[r2SCAN meta-GGA] a-HfSiO4 with a PtRu metal gate (remark: a learned potential made the glass): work function of the parted electrode = 4.999 eV, unrelaxed work of separation = 0.891 J/m²
[r2SCAN meta-GGA] a-HfO2 with a Zn3Sr metal gate (remark: a learned potential made the glass): work function of the parted electrode = 2.490 eV, unrelaxed work of separation = 1.767 J/m²
[r2SCAN meta-GGA] a-HfO2 with an IrZn metal gate (remark: a learned potential made the glass): work function of the parted electrode = 4.166 eV, unrelaxed work of separation = 1.430 J/m²
[r2SCAN meta-GGA] a-HfO2 with an OsTi metal gate (remark: a learned potential made the glass): work function of the parted electrode = 3.482 eV, unrelaxed work of separation = 3.422 J/m²
[r2SCAN meta-GGA] a-ZrO2 with a crystalline WAlC2 metal gate (remark: a learned potential made the glass): work function of the parted electrode = 3.903 eV, unrelaxed work of separation = 2.175 J/m²
[r2SCAN meta-GGA] crystalline Mo3TiN4 on amorphous ZrO2 with 2 O/nm² between them (remark: a learned potential made the glass): work function of the parted electrode = 4.821 eV, unrelaxed work of separation = 3.477 J/m²
[r2SCAN meta-GGA] a-HfO2 with a largely disordered Ta3La metal gate, with 7 O/nm² at the interface (remark: a learned potential made the glass): work function of the parted electrode = 3.252 eV
[r2SCAN meta-GGA] largely disordered AgOs on amorphous ZrO2 with 2 O/nm² between them (remark: a learned potential made the glass): work function of the parted electrode = 5.147 eV, unrelaxed work of separation = 2.046 J/m²
[r2SCAN meta-GGA] a-HfO2 with a crystalline Tc3Al metal gate (remark: a learned potential made the glass): work function of the parted electrode = 4.736 eV, unrelaxed work of separation = 1.969 J/m²
[r2SCAN meta-GGA] a-HfO2 with a crystalline TiW metal gate, with 4.5 O/nm² at the interface (remark: a learned potential made the glass): work function of the parted electrode = 5.095 eV, unrelaxed work of separation = 3.952 J/m²
[r2SCAN meta-GGA] a-HfO2 with a Co3Mo metal gate (remark: a learned potential made the glass): work function of the parted electrode = 4.228 eV, unrelaxed work of separation = 2.215 J/m²
[r2SCAN meta-GGA] a-Al2O3 with a crystalline Rh3Ta metal gate, with 7 O/nm² at the interface (remark: a learned potential made the glass): work function of the parted electrode = 5.794 eV, unrelaxed work of separation = 2.577 J/m²